DFT results

triclinic IrHg<sub>2</sub>Rb<sub>2</sub>O<sub>6</sub> in P-1, no. 2; r2SCAN shifted to the HSE06 gap; direct absorption coefficient at 589 nm 9.5 per μm
Rb3InNp2S6 in C2/m; r2SCAN+rVV10 shifted to the HSE06 gap; direct absorption coefficient at 589 nm 3.8 per μm
AuGa4S7 in Pmn21; r2SCAN+rVV10 shifted to the HSE06 gap; direct absorption coefficient at 589 nm 9.1 per μm
Rb2PaPu2S6 in C2/m; r2SCAN+rVV10 shifted to the HSE06 gap; direct absorption coefficient at 589 nm 18 per μm
monoclinic Ag<sub>2</sub>K<sub>2</sub>TeO<sub>6</sub> in C2/m, no. 12; r2SCAN shifted to the HSE06 gap; direct absorption coefficient at 589 nm 29 per μm
trigonal NiGeSbO<sub>6</sub> in P-31c, no. 163; r2SCAN+U shifted to the HSE06 gap; direct absorption coefficient at 589 nm 28 per μm
monoclinic VCeNa<sub>2</sub>O<sub>4</sub> in P2/m, no. 10; r2SCAN+U shifted to the HSE06 gap; direct absorption coefficient at 589 nm 22 per μm
monoclinic Re<sub>2</sub>Ac<sub>3</sub>O<sub>10</sub> in C2/m, no. 12; r2SCAN shifted to the HSE06 gap; direct absorption coefficient at 589 nm 11 per μm
K3YSb2Te6 in C2/m; r2SCAN+rVV10 shifted to the HSE06 gap; direct absorption coefficient at 589 nm 6.9 per μm
monoclinic IrRa<sub>3</sub>LiO<sub>6</sub> in C2/c, no. 15; r2SCAN shifted to the HSE06 gap; direct absorption coefficient at 589 nm 19 per μm
K4Ru2OCl10 in I4/mmm; r2SCAN+rVV10 shifted to the HSE06 gap; direct absorption coefficient at 589 nm 44 per μm
Sr3TiMo2O9 in C2; r2SCAN+U shifted to the HSE06 gap; direct absorption coefficient at 589 nm 25 per μm